crystal  system  functional  remark  average initial-state Zn 1s binding energy shift of the 38 atoms coordinated by 4 O, relative to the average over all Zn atoms [eV]  average initial-state Zn 1s binding energy shift of the 10 atoms coordinated by 5 O, relative to the average over all Zn atoms [eV]
amorphous Ga-Zn mixed oxide with a molar Ga-to-Zn ratio of 1:2  48 Zn atoms, defect-free, quenched sample 3  r2SCAN  not checked against measurements; a learned potential made the glass  0.02  -0.06